B1 Pt1 Rh2 Sc1 (P4/mmm); DFT-PBEsol; E_f: -0.81 eV atom⁻¹
C1 N2 V3 (Ima2); SevenNet-0 (machine-learned potential); E_f: -0.63 eV atom⁻¹
BaSrMn2Sn2Sb2 (Amm2); MACE-MPA-0 (machine-learned potential); E_f: -0.40 eV atom⁻¹
Sc2GaAl3 (R-3m); DFT-PBEsol; E_f: -0.53 eV atom⁻¹
Sc3LaAl8 (P3m1); DFT-HSE06 (remark: doubtful: it includes the strain energy of another functional's geometry); E_f: -0.50 eV atom⁻¹
MgAg2SnSe4 (I-4); r²SCAN+D3(BJ) (remark: doubtful: it includes the strain energy of another functional's geometry); E_f: -0.57 eV atom⁻¹
Pb1 Se1 Sn1 Te3 Zn2 (Pm); BEEF-vdW; E_f: -0.39 eV atom⁻¹
Li1 Na1 O4 S1 (I4̄); MACE-MPA-0 (machine-learned potential); E_f: -2.01 eV atom⁻¹
Br2 Cl2 Cs2 In1 K1 (P2/m); PET-OMAD-S (machine-learned potential); E_f: -1.61 eV atom⁻¹
Cd1 Mg2 O4 Zn1 (R3m); DFT (LDA) (remark: doubtful: it includes the strain energy of another functional's geometry); E_f: -2.25 eV atom⁻¹
Au1 Ba4 Mg2 Pt1 Sn4 (Imm2); SOGGA11; E_f: -0.74 eV atom⁻¹
Cd1 Hg2 Se4 Te2 Zn3 (Cm); r²SCAN+rVV10; E_f: -0.49 eV atom⁻¹